First-principles data

When indium on the phosphorus site in zincblende InP (F$\bar{4}$3m, #216) (μ$_{tot}$(q = +4) = 0 μB, μ$_{tot}$(q = +3) = 1 μB) is calculated with HSE06 + one-dimensional multiphonon theory (remark: one charge is never the lowest (negative U); the carrier changes its orbital on the way; from an extrapolated curve; other routes probably dominate; such values missed their lab check badly, and real capture can be far faster), the direct nonradiative multiphonon electron capture cross section at room temperature, initial charge state +4 is 3.4e-20 cm², the direct nonradiative multiphonon electron capture cross section at T = 150 K, initial charge state +4 is 3.6e-21 cm², the direct nonradiative multiphonon electron capture cross section at T = 450 K, initial charge state +4 is 7.5e-20 cm², the direct multiphonon electron capture coefficient at room temperature for the defect in charge state +4 is 1.4e-12 cm³/s and the thermal activation energy of σ$_{n}$ near 300 K, electron capture at q = +4 is 0.06 eV.